MnVO(PO<sub>4</sub>) (P-1, no. 2) by r2SCAN+U => per-atom electron population of the occupied Mn(3d) states 5.2, occupied Mn 3d band center relative to the valence band maximum -3.22 eV, per-atom electron population of the occupied V(3d) states 3.1, occupied V 3d band center relative to the valence band maximum -2.25 eV, per-atom electron population of the occupied P(3p) states 1.0, occupied P 3p band center relative to the valence band maximum -7.07 eV
C15H12N4O2 (P-1) by DFT-HSE06 => computed VBM–CBM gap 2.80 eV
CuClF (Pmmn, no. 59) by DFT-HSE06 => computed VBM–CBM gap 3.26 eV
K<sub>2</sub>TlNpO<sub>6</sub> (Fm-3m, no. 225) by r2SCAN shifted to the HSE06 gap+SOC => direct optical absorption coefficient α at λ = 589 nm 0.00 per μm, ideal solar conversion efficiency of a 0.5 micron thick PV cell without phonon-assisted absorption 10.2 %
Sr3Rh7B2 (R-3m) by DFT-r2SCAN => reflectance at 450 nm 45 %, reflectance at 550 nm 58 %, reflectance at 633 nm 64 %, reflectance at 650 nm 65 %
Sr<sub>3</sub>MgGe<sub>2</sub>O<sub>8</sub> (P-3m1, no. 164) by DFT-r2SCAN => per-atom electron population of the occupied Ge(4s) states 0.5, occupied Ge 4s band center relative to the valence band maximum -6.32 eV, per-atom electron population of the occupied Ge(4p) states 1.0, occupied Ge 4p band center relative to the valence band maximum -3.38 eV, per-atom electron population of the occupied O(2p) states 5.2, occupied O 2p band center relative to the valence band maximum -1.69 eV
Rb<sub>2</sub>BiCo<sub>3</sub>F<sub>12</sub> (C2/m, no. 12) by r2SCAN+U => ⟨V<sub>Bader</sub>⟩(Rb) 29.0 Å3, ⟨V<sub>Bader</sub>⟩(Bi) 17.3 Å3, ⟨V<sub>Bader</sub>⟩(Co) 8.4 Å3, ⟨V<sub>Bader</sub>⟩(F) 15.2 Å3
Bi<sub>2</sub>FeO(SeO<sub>3</sub>)<sub>2</sub>Cl<sub>3</sub> (P2<sub>1</sub>/m, no. 11) by DFT-HSE06 => computed VBM–CBM gap 3.09 eV
K<sub>3</sub>Cd<sub>16</sub> (P4/nnc, no. 126) by DFT-r2SCAN => per-atom electron population of the occupied K(3p) states 6.0, normalized first moment of the occupied K 3p projected density of states about E<sub>F</sub> -15.43 eV, per-atom electron population of the occupied Cd(4d) states 10, normalized first moment of the occupied Cd 4d projected density of states about E<sub>F</sub> -9.23 eV
perovskite cesium cadmium fluoride by DFT-r2SCAN => avg. Bader charge (Cs) 0.92 e, avg. Bader charge (Cd) 1.50 e, avg. Bader charge (F) -0.80 e
V7Ga3 (C2/m) by DFT-r2SCAN => compression modulus 141 GPa
KInGe<sub>2</sub>O<sub>6</sub> (C2/c, no. 15) by DFT-r2SCAN => first-neighbor distance r(Ge–O) 1.72 Å, first-neighbor distance r(In–O) 2.12 Å, first-neighbor distance r(K–O) 2.70 Å